Computed values

stishovite (SiO2), (100)-oriented surface, film thickness 18.9 Å; DFT-PBEsol; surface formation energy 1.29 J/m^2 [experimental value: SiO2 (amorphous): mean surface energy = 0.259 J/m² (296 K, surface enthalpy, dried precipitated silica gel, heat of solution calorimetry)]
ZrCuSn2 (space group P4/nmm), (100)-oriented surface, film thickness 8.3 Å; vdW-DF-C09 (remark: doubtful: it includes the strain energy of another functional's geometry); surface formation energy 1.57 J/m^2
lautite (CuAsS) (space group Pnma), (010) surface, 7.7 Å film; DFT-r2SCAN (remark: doubtful: it includes the strain energy of another functional's geometry); surface formation energy 0.49 J/m^2
AuAgIn (space group R3m), (11-20)-oriented surface, film thickness 4.7 Å; DFT-r2SCAN (remark: doubtful: it includes the strain energy of another functional's geometry); surface formation energy 0.67 J/m^2
Ta2AsP (space group Imm2), (010)-oriented surface, film thickness 8.5 Å; DFT-PBEsol; surface formation energy 2.89 J/m^2
ZrTiN2 (space group P4/mmm), (110)-oriented surface, film thickness 8.9 Å; DFT-PBEsol (remark: doubtful: it includes the strain energy of another functional's geometry); surface formation energy 1.50 J/m^2
Ni2AuSn (space group Fm-3m), (110)-oriented surface, film thickness 8.8 Å; DFT-PBE; surface formation energy 0.97 J/m^2
TaNb3Ru4 (space group Cmmm), (010)-oriented surface, film thickness 11.9 Å; DFT-r2SCAN (remark: doubtful: it includes the strain energy of another functional's geometry); surface formation energy 3.08 J/m^2
Na5Cl3Br2 (space group C2/m), (100)-oriented surface, film thickness 9.1 Å; DFT-PBEsol; surface formation energy 0.22 J/m^2
cubic TlI, (110)-oriented surface, film thickness 14.9 Å; SCAN (remark: doubtful: it includes the strain energy of another functional's geometry); surface formation energy 0.15 J/m^2
Rb2SnF6 (space group P-3m1), (10-10)-oriented surface, film thickness 10.7 Å; PET-MAD-S 1.6 (machine-learned potential); surface formation energy 0.25 J/m^2
HfTaN2 (space group P-6m2), (11-20)-oriented surface, film thickness 9.0 Å; DFT-PBEsol; surface formation energy 2.72 J/m^2